MPB, on r²SCAN+rVV10 with the gap of HSE06 gives Ga3Al6Sb5As4 [C2] (remark: the shortest wavelength that was tried) a shortest wavelength with anomalous dispersion in a waveguide of 798 nm.
r²SCAN+D4 with the gap of HSE06 predicts that ThS2 [P6_3/mmc] (remark: the shortest wavelength that was tried) has a shortest wavelength with anomalous dispersion in a waveguide of 835 nm.
MPB, on r²SCAN with the gap of HSE06 gives LiMg2Be8AlN8 [C2/m] a shortest wavelength with anomalous dispersion in a waveguide of 500 nm.
MPB, on r²SCAN with the gap of HSE06 gives Be5Si2N6 [C2/c] a shortest wavelength with anomalous dispersion in a waveguide of 480 nm.
MPB, on r²SCAN with the gap of HSE06 gives BaB6O10 [P2_1] a shortest wavelength with anomalous dispersion in a waveguide of 467 nm.
MPB, on r²SCAN with the gap of HSE06 predicts that orthorhombic CaTiO3 [Pnma] has a shortest wavelength with anomalous dispersion in a waveguide of 693 nm.
MPB, on r²SCAN with the gap of HSE06 predicts that chalcopyrite LiInS2 [I-42d] has a shortest wavelength with anomalous dispersion in a waveguide of 777 nm.
MPB, on r²SCAN with the gap of HSE06 predicts that BiMgBeO2(AsO4) [P2_1/c] has a shortest wavelength with anomalous dispersion in a waveguide of 630 nm.